Simulation summary

Crystal, Space group, Case, Functional, Remark, Result
rock-salt CdO, -, "As-on-O substitution, 6.25% As doping", DFT-PBEsol, -, density of states within about 0.4 eV of the Fermi energy 0.234 states/eV per atom
Mo3S2Se4, Cm, -, MACE-MPA-0+D3(BJ) (machine-learned potential), -, lowest zone-center optical phonon frequency (negative if imaginary) 94.76 cm^-1
Bi₆SeS₅Te₃, Cm, -, r2SCAN+D3(BJ), -, formation energy from the elements -0.41 eV/atom
Cs₂K₂ZnBiSb, R3m, -, DFT-PBEsol, -, ρ_calc 3.759 g/cm³; average nearest-neighbor distance ⟨dNN⟩ 3.157 angstrom; cell parameter a 6.286 angstrom; unit-cell edge length c 28.66 angstrom; mean nearest-neighbour distance of Sb 2.482 angstrom; mean nearest-neighbour distance of Bi 2.553 angstrom
Sc₄Ga₂O (scandium gallium oxide), I4/mmm, "(100)-oriented surface, film 4.2 angstroms in thickness", DFT-HSE06, -, computed minimum direct band gap 0.607 eV
CsSnFBr₂ (010) surface, P2₁/m, film 8.7 angstroms in thickness, DFT-PBEsol, "doubtful: the cells may differ in a second way, such as a distortion that only some of them made, so their differences needn't come from the stated change", computed electronic band gap 2.85 eV
intermetallic Mg₄IrCu, I422, "Cd-on-Mg substitution, 1-in-32 replacement", BLYP, doubtful: it includes the strain energy of another functional's geometry, substitutional energy 0.40 eV
AlB2-type MnB₂, P6/mmm, "Lu-on-Mn substitution, 1-in-8 replacement", optB86b-vdW, -, density of states within about 0.4 eV of the Fermi energy 0.352 states/eV per atom; DOS spin polarization near EF 2.49 %; net μ_spin per cell 2.701 μB; maximum site-projected spin moment 2.420 μB
intermetallic Cu₆Zn₅Al (010) surface, Cmmm, film 6.3 angstroms in thickness, DFT-PBEsol, doubtful, density of states within about 0.2 eV of the Fermi energy 0.508 states/eV per atom
intermetallic LaNi₃Cu₂, P6/mmm, "neutral Cu monovacancy, 36-atom cell, chemical potentials of the pure elements", r2SCAN+SOC, doubtful: it includes the strain energy of another functional's geometry, formation energy E_f 0.81 eV
oP10-CrB₄, -, -, DFT-r2SCAN, -, density of states within about 0.2 eV of the Fermi energy 0.077 states/eV per atom
intermetallic TaW₂Mo₄, I4mm, -, r2SCAN+SOC, -, density of states within about 0.4 eV of the Fermi energy 0.431 states/eV per atom
ZrTi₂C₃ (zirconium titanium carbide), I4/mmm, -, DFT-PBEsol, -, computed electronic band gap 0.00 eV
Cs₂CdTiO₄ (cesium cadmium titanium oxide), I4̄, -, BEEF-vdW, -, median of the optical transition energies 7.405 eV
PuPd₂Si₂ (plutonium palladium silicide), I4/mmm, -, DFT-r2SCAN, not the ground state, total magnetic moment per atom 1.02 μB per atom
intermetallic Ti₂NbCo₃, Imma, -, MVS, -, density of states within about 0.4 eV of the Fermi energy 0.807 states/eV per atom
ordered W₀.₅Mo₀.₅, -, "(100)-oriented film, thickness of about 8 Å, with substitution of the outermost Mo by Ru", DFT-PBEsol, -, density of states within about 0.2 eV of the Fermi energy 0.992 states/eV per atom
CaPdMnGe₂ (calcium palladium manganese germanide), I4̄m2, "(100)-oriented surface, film 6.2 angstroms in thickness", DFT-PBEsol, -, computed electronic band gap 0.00 eV
SrBe₂P₂ (strontium beryllium phosphide), I4/mmm, -, DFT-PBEsol, doubtful, hole effective mass mh* harmonically averaged over directions 0.191 m_0
artroeite (H₂PbAlO₂F₃), -, "neutral F monovacancy (next to 1 Al), 36-site supercell", r2SCAN+rVV10, -, computed widest band gap in the vicinity of the Fermi level 3.596 eV; computed energy gap between occupied and unoccupied states 0.824 eV
intermetallic Sc₄AuGa₃, P4/mmm, "neutral antisite Sc on the Ga sublattice (site 1 of 2), 32-atom cell, chemical potentials of the pure elements", DFT-r2SCAN, doubtful, formation energy E_f 1.15 eV
intermetallic Ca₂Zn₃Ga₄Sn, P4̄m2, "neutral Zn monovacancy (8-fold site), 30-atom cell, chemical potentials of the pure elements", DFT-r2SCAN, -, formation energy E_f 0.38 eV
intermetallic NbRu₃Ni₂Al₄, Amm2, "neutral Al monovacancy (next to 6 Al, 2 Ni and 6 Ru), 40-site supercell", vdW-DF-cx, -, density of states within about 0.4 eV of the Fermi energy 0.457 states/eV per atom
Ta₄CoSi (tantalum cobalt silicide), P4/mcc, -, DFT-PBEsol, -, density of states within about 0.4 eV of the Fermi energy 0.770 states/eV per atom